Computed values

- reaction Ti(CH3CH(CH3)O)2* → Ti(CH3CH(CH3)O)(CH3C(CH3)O)* + H* on Si-terminated C54-TiSi2(111): harmonic transition-state theory on rev-vdW-DF2 (remark: this method missed its lab check on barriers; the barrier may be too low, as DFT didn't follow the whole path) log10 of the forward rate coefficient in s⁻¹ at 200 °C 2.7, log10 of the forward rate coefficient in s⁻¹ at 300 °C 4.6, log10 of the forward rate coefficient in s⁻¹ at 400 °C 5.9, log10 of the reverse rate coefficient in s⁻¹ per surface site at 300 °C, for unit coverages of the reacting species 6.6
- Br loss from SbBr₂⁺ to give SbBr⁺ in the gas phase: ωB97M-V//ωB97X-D3(BJ) (remark: not checked against measurements) dissociation energy D_0 2.66 eV
- anatase TiO₂ co-doped with 1 Be and 2 Sb on Ti sites per 8 formula units, lowest-energy configuration found, zero stress, space group P1, axes of the ideal anatase cell with a ≤ b: DFT-LDA (remark: the same calculation in PBEsol on the r2SCAN+rVV10 structure missed its lab check) optical dielectric constant along the a axis 5.31, bb component of the electronic dielectric tensor 5.39, clamped-ion dielectric constant in the c direction 5.18
- Cu substituting for Si at the Σ5 (210)[001] symmetric tilt grain boundary in diamond-cubic Si, substituting for Si 3.0 Å from the boundary plane, charge 0, one solute atom per 0.99 nm²: r²SCAN (remark: not checked against measurements) segregation energy relative to a substitutional site in bulk Si (negative = favorable segregation) -0.12 eV
- a-InGaZnO (In:Ga:Zn = 1:1:2), In atom (neighbours O at 2.12, 2.13, 2.15 and 2.28 Å; nearest metal Zn at 3.02 Å; 3.48 Å from the defect) with the most spin in its sphere at an O vacancy holding one H (charge 0; as H on metal; the missing O was bonded to 1 In, 1 Ga and 2 Zn; nearest metals Zn at 1.9 Å, Ga at 2.0 Å, In at 2.1 Å, Zn at 2.3 Å and Zn at 3.4 Å): r²SCAN (remark: a learned potential made the glass; it may ionize in a larger cell; this form is never the stable one in HSE06) s-channel spin population in the atom's projector augmented-wave sphere 0.076 electrons, atomic p spin population (PAW sphere) 0.046 electrons, nd↑ − nd↓ in the atom's PAW sphere 0.010 electrons
- gaseous HfO2, name: hafnium dioxide: PBE0-D3(BJ)//ωB97X-D3(BJ) adiabatic IE 8.93 eV
- amorphous silicon oxycarbide with 9% C and no H (modelled as Si42C10O64), reaction Si-C + H2 → Si-H + H-C of one molecule with one Si-C bond, at one 1.98 Å bond picked for a low transition state and for a low product, with the attacked Si bonded to 3 O and 1 C, and the leaving C to 4 Si at angles of 108°, 108° and 120° to the bond, in the product: r2SCAN+rVV10 (remark: the glass is a bond-switching model) net Bader charge of the silicon atom under attack 3.12 e, q_Bader(leaving C) -2.18 e, q_Bader(attacking H of the molecule) -0.66 e, Bader charge q(H) of the transferred atom 0.08 e
- the gas-phase reaction AlEt2Cl + NH3 → AlEtCl(NH2) + C2H6: ωB97M-V//PBE0-D3(BJ) (remark: not checked against measurements) ΔH_298K for the reaction -102.0 kJ/mol, reaction free energy at 298 K and 1 bar -102 kJ/mol, reaction free energy at 500 K and 1 bar -103 kJ/mol, reaction free energy at 700 K and 1 bar -104 kJ/mol